DFT results

r2SCAN predicts that antiperovskite Mn₃ZnN has a heat of formation of -0.38 eV/atom.

the RPA on the bulk modulus (on r²SCAN's orbitals) predicts that MgHgSe2 in I-42d has a B0 (RPA) of 52.2 GPa.